DFT results

[HSE06 hybrid DFT] Al₇BN₈ [Cm, no. 8], Pt_Al, ordered alloy, Wyckoff position 4b coordinated by 4 N atoms at 1.90 Å on average, using elemental reservoirs (remark: a hybrid suits this metal reservoir poorly; not checked against measurements): formation energy at the VBM for charge state -2 = 12.21 eV, formation energy at the VBM for charge state -3 = 15.66 eV
[HSE06 hybrid DFT] cubic boron monoarsenide [F4̄3m, no. 216], Nb_B, chemical potentials referenced to the elemental phases (remark: a hybrid suits this metal reservoir poorly; not checked against measurements): formation energy at the VBM for charge state -2 = 7.54 eV
[r2SCAN with HSE06 band edges] rutile GeO2 [P42/mnm], interstitial Ag, in the growth that favours it most, with chemical potentials relative to the elements of 0 eV for Ag (remark: a lower state may be missing; not checked against measurements): formation energy at the VBM for charge state +2 = 3.05 eV, formation energy at the VBM for charge state +1 = 4.76 eV, defect formation energy at mid-gap = 6.64 eV
[r2SCAN+rVV10 with HSE06 band edges] wurtzite cadmium(II) sulfide, Be_Cd, growth conditions chosen to minimise the dopant's formation energy, chemical potentials of -0.9 eV (Be) and 0 eV (Cd) referenced to the elements (remark: not checked against measurements): formation energy at the VBM for charge state +2 = 0.91 eV, formation energy at the VBM for charge state 0 = 0.50 eV, defect formation energy at mid-gap = 0.50 eV